Tl4CdHgSi2S8 (P-42m)
functional: MVS
hole eff. mass (directional harmonic avg.): 0.717 m₀
median ħω of optical transitions: 5.450 eV

GdCuSTe (R-3m), +1% uniaxial strain along [0001], other dimensions held
functional: DFT-PBEsol
hole eff. mass (directional harmonic avg.): 0.528 m₀
largest local magnetic moment (spin contribution): 6.749 μB
ΔE vs. the undeformed cell: 0.537 meV atom⁻¹
stress along the uniaxial loading direction (positive for tension): 0.915 GPa

rhombohedral selenium (R-3), at 4.5 GPa
functional: DFT (LDA)
remark: doubtful
hole eff. mass (directional harmonic avg.): 2.471 m₀
expt.: Se (trigonal, P3121) at ambient pressure: hole mass 1.4 m_e (density-of-states)

defect chalcopyrite mercury gallium selenide, +3% uniaxial strain along [001]
functional: GLLB-SC
hole eff. mass (directional harmonic avg.): 0.300 m₀

ZnTiCl<sub>6</sub> (Fm-3m)
functional: TASK
remark: doubtful
hole eff. mass (directional harmonic avg.): 1.330 m₀

Ag4SiGeS6 (Cm), at 2 GPa
functional: MS1
hole eff. mass (directional harmonic avg.): 0.984 m₀

RbNbI5Cl (P1)
functional: mTASK
remark: doubtful
hole eff. mass (directional harmonic avg.): 0.820 m₀

In3Al2P5 (R3m), -3% biaxial strain in the (11-20) plane
functional: DFT-r2SCAN
hole eff. mass (directional harmonic avg.): 0.296 m₀
ΔE vs. the undeformed cell: 20.89 meV atom⁻¹
half-trace of the in-plane stress tensor (compression negative): -4.775 GPa

InScZnO<sub>4</sub> (R3m), -1% biaxial strain in the (0001) plane
functional: DFT-r2SCAN
hole eff. mass (directional harmonic avg.): 1.745 m₀
ΔE vs. the undeformed cell: 2.889 meV atom⁻¹
half-trace of the in-plane stress tensor (compression negative): -3.524 GPa

Mg<sub>3</sub>TeSe<sub>2</sub> (Immm)
functional: DFT-PBEsol
hole eff. mass (directional harmonic avg.): 0.453 m₀

Ag2MgSiO4 (I-4), at 6 GPa
functional: DFT-HSE06
remark: doubtful
hole eff. mass (directional harmonic avg.): 2.188 m₀

KBrF6 (R-3m)
functional: DFT-r2SCAN
hole eff. mass (directional harmonic avg.): 2.825 m₀

Rb2NiPbO4 (P2/m)
functional: DFT-HSE06
remark: doubtful
hole eff. mass (directional harmonic avg.): 1.438 m₀

bromoform (CHBr<sub>3</sub>) (P6<sub>3</sub>), at 2 GPa
functional: mBEEF
remark: doubtful
hole eff. mass (directional harmonic avg.): 1.285 m₀

La4Sc3InO12 (P-1)
functional: DFT-PBEsol
remark: doubtful
hole eff. mass (directional harmonic avg.): 1.329 m₀

CaK<sub>2</sub>Se<sub>2</sub> (P-3m1), +1.6% biaxial strain in the (10-10) plane
functional: GLLB-SC
remark: doubtful
hole eff. mass (directional harmonic avg.): 3.239 m₀

C<sub>10</sub>H<sub>8</sub>BrSb<sub>3</sub>O<sub>2</sub> (P2<sub>1</sub>/m)
functional: r²SCAN+D3(BJ)
hole eff. mass (directional harmonic avg.): 0.649 m₀

orthorhombic CZGeS (Ama2)
functional: DFT-PBEsol
hole eff. mass (directional harmonic avg.): 0.267 m₀
total energy with respect to the I-42m-ordered phase: 3.537 meV atom⁻¹

AgAuN<sub>2</sub>O<sub>6</sub> (P2), at 4 GPa
functional: DFT (LDA)
remark: doubtful
hole eff. mass (directional harmonic avg.): 2.513 m₀

Be2Cd3SSe4 (I-4m2), +3% biaxial strain in the (001) plane
functional: mBJ
hole eff. mass (directional harmonic avg.): 0.529 m₀

Cs<sub>2</sub>YScO<sub>4</sub> (P-3m1)
functional: DFT (LDA)
hole eff. mass (directional harmonic avg.): 1.174 m₀

sodium hydrosulfide (NaHS) (Pmc2<sub>1</sub>)
functional: DFT-HSE06
remark: doubtful
hole eff. mass (directional harmonic avg.): 1.627 m₀

C<sub>8</sub>H<sub>6</sub>N<sub>2</sub>O<sub>2</sub>S<sub>4</sub> (P-1)
functional: optB86b-vdW
hole eff. mass (directional harmonic avg.): 0.955 m₀

Rb<sub>2</sub>CaF<sub>2</sub>I<sub>2</sub> (I4/mmm)
functional: OFR2
hole eff. mass (directional harmonic avg.): 1.017 m₀